Computed values

Compound  System  Functional  Result
cluster of 2 Nb atoms on the bare TaC(100) surface  lowest flat-lying form  r2SCAN+rVV10  minimum Nb–Nb distance within the cluster 2.32 Å; distance to the nearest surface C atom 2.06 Å; q_B(cluster) 0.66 e; net spin magnetization of the cluster by Hirshfeld partitioning 0.4 μ_B; binding energy of the cluster to the surface, relative to the free cluster in the same frozen geometry (positive if bound) 7.43 eV
cluster of 5 Nb atoms on the bare GaN(10-10) surface  lowest flat-lying form  r2SCAN+rVV10  minimum Nb–Nb distance within the cluster 2.48 Å; distance to the nearest surface N atom 1.93 Å; q_B(cluster) 2.81 e; net spin magnetization of the cluster by Hirshfeld partitioning 1.8 μ_B; binding energy of the cluster to the surface, relative to the free cluster in the same frozen geometry (positive if bound) 15.20 eV
a 2-atom Nb cluster on bare α-Al2O3(0001)  lowest heaped or upright form  r2SCAN+rVV10  minimum Nb–Nb distance within the cluster 2.14 Å; distance to the nearest surface O atom 2.17 Å; q_B(cluster) 0.57 e; net spin magnetization of the cluster by Hirshfeld partitioning 2.4 μ_B; binding energy of the cluster to the surface, relative to the free cluster in the same frozen geometry (positive if bound) 3.58 eV
a 3-atom Nb cluster on bare wurtzite ZnO(10-10)  lowest heaped or upright form  r2SCAN+rVV10  minimum Nb–Nb distance within the cluster 2.40 Å; distance to the nearest surface O atom 2.00 Å; q_B(cluster) 2.34 e; net spin magnetization of the cluster by Hirshfeld partitioning 0.1 μ_B; binding energy of the cluster to the surface, relative to the free cluster in the same frozen geometry (positive if bound) 7.04 eV